Computed values

crystal, case, method, remark, result
the gas-phase dissociation IrCp(py)⁻ (rearranged) → Ir(py)⁻ (as loosely held pieces) + Cp, py: pyridine, ωB97M-V//ωB97X-D3(BJ), not checked against measurements; a ground state's spin is unsure; the ion is at best metastable; a dipole-bound anion wouldn't show in this basis, energy of dissociation at 0 K 4.51 eV
gas-phase reaction [GaCl2(OMe)]2 → 2 GaCl2(OMe), -, a collision-limit estimate on CCSD(T)//PBE0-D3(BJ), not checked against measurements, log10 of an upper bound on the high-pressure rate constant in s⁻¹ at 200 °C -5.0; log10 of an upper bound on the high-pressure rate constant in s⁻¹ at 300 °C -0.6; log10 of an upper bound on the high-pressure rate constant in s⁻¹ at 400 °C 2.5